Calculated properties

regular Si-Si bond decorated with 2 Cl near the Si(001)/nitrided SiO₂ interface, d_int = 1.2 Å (in Si, from interface #1)
functional: TASK
remark: one site in one model; a metastable level in HSE06; includes a wider rearrangement of the stack; the defect moves or rebonds away from this site; the same calculation in HSE06 missed its lab check
transition level above valence band of Si (+2/+1): 0.07 eV

Si vacancy near the interface of HfO₂/SiO₂ on (001)-oriented Si, in the silicon, 3.0 Å away from interface 1 with SiO₂, top (001) face
functional: HISS
remark: one site in one model; a nearby site is lower; a lower state of another sort isn't counted; the same calculation in HSE06 missed its lab check
transition level above valence band of Si (+1/0): 0.42 eV
transition level above valence band of Si (0/-1): 0.74 eV

vacant N site near the junction of Si₃N₄ with the (001) surface of Si, Δz = 0.5 Å into Si from interface 2, site with coordination 3 (all Si)
functional: HSE
remark: one site in one model; the carrier is trapped on other atoms nearby; its rebonding leaves an atom further out short of a bond; this method missed its lab check
transition level above valence band of Si (+1/0): 0.01 eV
transition level below conduction band of Si (+1/0): 1.12 eV
transition level above valence band of amorphous Si3N4 (+1/0): 1.44 eV
transition level below conduction band of amorphous Si3N4 (+1/0): 3.00 eV

an O vacancy near the interface of Hf0.5Zr0.5O2/SiO2 on Si(001), 1.7 Å into the amorphous Hf0.5Zr0.5O2 from interface 2, the first interface of SiO2 with Hf0.5Zr0.5O2, at a site bonded to 3 Hf
functional: HISS
remark: one site in one model; not converged with the cell's size; a lower structure may be missing; the same calculation in HSE06 missed its lab check
transition level above valence band of Si (+2/0): 0.86 eV

3H-decorated Si vacancy near the Si₄O₅N₂/Si(001) interface, d_int = 3.4 Å (in Si, from interface #1)
functional: r²SCAN
remark: one site in one model; one charge is only metastable; the same calculation in HSE06 missed its lab check
transition level above valence band of Si (+1/0): -0.09 eV

near-interface Si vacancy in Al₂O₃/Si(001), site coordinated to 4 Si in the Si layer, 8.6 Å below its upper (001) interface with Al₂O₃ (interface 1)
functional: HSE
remark: one site in one model; the defect moves or rebonds away from this site; this method missed its lab check
transition level above valence band of Si (-1/-2): 1.05 eV
transition level below conduction band of Si (-1/-2): 0.07 eV
transition level above valence band of amorphous Al2O3 (-1/-2): 3.27 eV
transition level below conduction band of amorphous Al2O3 (-1/-2): 2.17 eV

interstitial H in the Si₂N₂O/Si(001) interface region, 5.6 Å into the Si from interface 1, bonded to 2 Si at charge +1, bonded to 1 Si at charge -1
functional: TASK
remark: one site in one model; a metastable level in HSE06; the same calculation in HSE06 missed its lab check
transition level above valence band of Si (+1/0): 0.72 eV